DFT results

O interstitial near the amorphous ZrO2/amorphous Al2O3 interface, at a depth of 1.5 Å in amorphous Al2O3 from interface 1, first shell of 1 Al + 3 Zr for defect charge +2 and 3 Al + 1 Zr for -2 | HSE06 hybrid DFT (remark: one site in one model; a metastable level; the glass itself may hold the carrier; includes a wider rearrangement of the stack; not converged with the cell's size; this method missed its lab check; includes rebonding) | vertical level above valence band of amorphous ZrO2 (charge -1 to -2) 3.38 eV | relaxation energy after the vertical transition (charge -1 to -2) 2.77 eV | mass-weighted displacement ΔQ between the charge states (-1/-2) 13.6 amu^½ Å